Simulation summary

| formula | space group | method | result |
|---|---|---|---|
| BiSbSe2S | Pnma, #62 | HSE06 hybrid DFT | calculated band gap 1.40 eV |
| NaPF6 | R-3m, #166 | r2SCAN meta-GGA | formation energy -2.93 eV/atom |